First-principles data

PET-OMat-S (machine-learned potential) gives stannite-type copper cadmium tin sulfide (+1% uniaxial strain along [110]) a strain-induced change in total energy of 0.456 meV/atom and a uniaxial stress (tension positive) of 0.675 GPa.
DFT (r2SCAN) gives Hg4SSeTe2 (I-4, no. 82) (+0.8% biaxial strain in the (100) plane) a strain-induced change in total energy of 0.446 meV/atom and a mean in-plane stress σ_∥ (positive = tensile) of 0.289 GPa.